According to r2SCAN with HSE06 band edges, C replacing N in Sr7GeN6 (Pbcn) (on the 8d position, fractional coordinates 0.04, 0.4, 0.36) has an emission linewidth at 300 K for hole capture by the -1 charge state of 0.40 eV.
According to r2SCAN, the (001) surface of Ni7PtSi8 (P-1) (ending in Ni4Si4 over Ni3PtSi4) has a γ_surf of 1.97 J/m².
According to r2SCAN, monoclinic gadolinium(III) oxide(100) (GdO termination above O and, on the other side, O termination above Gd) has a γ_avg of 1.21 J/m², a position of filled surface states above the valence band edge of 0.27 eV, a lowest empty surface level below the bottom of the conduction band of 0.65 eV and an average isotropic surface stress (positive = tensile) of 0.8 N/m.
At the HSE06 level, the (001) surface of WMo2O6 (P42/mnm) (ending in Mo over 2 O, from the bulk band edges) shows an E_vac − E_VBM of 3.52 eV.
At the r2SCAN+rVV10 with HSE06 band edges level, NaSmSe2 (R-3m) shows a p-type doping limit above the VBM of 0.39 eV and an n-type Fermi-level limit below the conduction band edge of -0.37 eV.
At the r2SCAN with HSE06 band edges level, interstitial Be in CdBeSe2 (Pna21) (remark: further charges may be stable) shows a (+2/+1) thermodynamic transition level above the valence band edge of 1.80 eV, a (+2/+1) thermodynamic transition level below the conduction band edge of 1.01 eV, a (+1/-1) thermodynamic transition level above the valence band edge of 2.55 eV and a (+1/-1) thermodynamic transition level below the conduction band edge of 0.27 eV.
According to r2SCAN+rVV10 with HSE06 band edges, the As vacancy in arsenic(III) selenide (P-1) (Wyckoff 2i, at 0.06 0.13 0.16 in direct coordinates) (remark: further charges may be stable; From another starting structure this defect rearranged the whole cell, so a lower form exists, its energies are upper limits, and its levels may be wrong) has a number of unpaired spins in charge state +1 of 0.00, a number of unpaired spins in charge state 0 of 1, a number of unpaired spins in charge state -1 of 0.00 and a number of unpaired spins in charge state -3 of 0.00.
According to r2SCAN, CaPtSn(001) (Pnma) (Ca termination above Pt) has a γ_surf of 1.10 J/m².
At the r2SCAN+rVV10 with HSE06 band edges level, Si replacing C in pentacene (P21) (2a site at x = 0.45, y = 0.62, z = 0.85, in equilibrium with the competing phases the host would decompose into) shows a ΔH_f (E_F = E_VBM + E_g/2) of 2.48 eV.
At the HSE06 level, the (001) surface of HfTiO4 (I41/a) (ending in 2 O over HfTi, from the bulk band edges) shows a CBM depth below vacuum of 3.71 eV.
According to HSE06, Al replacing Ge in chalcopyrite BeGeAs2 has a (0/-1) thermodynamic transition level above the valence band edge of 0.04 eV and a (0/-1) thermodynamic transition level below the conduction band edge of 1.26 eV.
According to HSE06, the Si–Si complex (Si_{Al}–Si_{Al}) in theta-aluminium oxide has a metastable (+2/+1) thermodynamic transition level above the valence band edge of 5.75 eV, a metastable (+2/+1) thermodynamic transition level below the conduction band edge of 0.82 eV, a metastable (+1/0) thermodynamic transition level above the valence band edge of 4.80 eV, a metastable (+1/0) thermodynamic transition level below the conduction band edge of 1.77 eV, a metastable (-1/-2) thermodynamic transition level above the valence band edge of 5.75 eV and a metastable (-1/-2) thermodynamic transition level below the conduction band edge of 0.82 eV.
According to HSE06, MnFeSe2 (P-4m2) has a theoretical single-layer band gap of 2.19 eV.
According to r2SCAN, dilute B replacing Si in Nb3Si2 (P4/mbm) has a dissolution enthalpy under solute-saturated conditions of 1.04 eV and a ΔV of -7.4 Å³ per solute atom.
In the lab, Bi2(SO4)3 (phase not stated) shows a formation enthalpy of -2544.3 kJ/mol (298 K). At the r2SCAN level, bismuth sulphate (C2/c) shows an E_form of -1.47 eV per atom.
At the HSE06 level, Y6OsI10(11-3) (P-1) (4 I (out of Y4OsI10) termination above Y, Y4OsI6 (out of Y4OsI10) and Y, from the bulk band edges) shows an E_vac − E_VBM of 4.52 eV.